DFT results

- MgZnO2 (P-6m2), (11-20) surface, 7.0 Å film: DFT-r2SCAN avg. NN distance r$_{NN}$ 1.961 Å, slab thickness between the outermost nuclei 5.437 Å, shortest interatomic distance 1.942 Å
- MgHgTe2 (R3m), (11-20) surface, 9.2 Å film: HSE06@PBE calculated lowest direct bandgap 1.970 eV
- antifluorite potassium hexabromoplatinate(IV), (111)-oriented surface, 6.1 Å thin film: r2SCAN+rVV10 electron affinity χ 4.82 eV
- Mo2S3Se (C2/m), sheet, 1 layer: PBE+D3(BJ) calculated lowest direct bandgap 1.700 eV